Computed values

1. CsBC4N4 (space group I41/a, no. 88): r2SCAN meta-GGA field gradient Vzz (Cs) -1.91 ×10²¹ V/m², field gradient's asymmetry (Cs) 0.00, quadrupole coupling size (Cs) 0.158 MHz, highest NQR line (Cs) 0.034 MHz, field gradient Vzz (B) 0.014 ×10²¹ V/m², field gradient's asymmetry (B) 0.00
2. MnRhVO6 (space group P-31c): r2SCAN+U Curie Weiss temperature -57 K